First-principles data

* monoclinic Ga₃In₂PAs₄ (space group Cm), neutral As vacancy defect (next to 2 Ga and 2 In), 30 atoms/cell: M05 (remark: doubtful) M_tot per cell 0.500 Bohr magnetons, largest local magnetic moment (spin contribution) 0.098 Bohr magnetons
* alpha-cristobalite GeO₂, Br replacing O, sublattice concentration 1/16: DFT-PBEsol M_tot per cell 1 Bohr magnetons, largest local magnetic moment (spin contribution) 0.148 Bohr magnetons